Calculated properties

| formula | symmetry | method | result |
|---|---|---|---|
| W4NiOs5 | Amm2 | DFT (r2SCAN) | atomic volume 14 Å³/atom |
| MnRuSn | F-43m | DFT (r2SCAN) | crystallographic density D_x 8.02 g/cm³; signed distance to the hull of all other phases (positive above) 161 meV/atom; cohesive energy of the solid 4.28 eV per atom; N(E_F) 0.37 per eV per atom |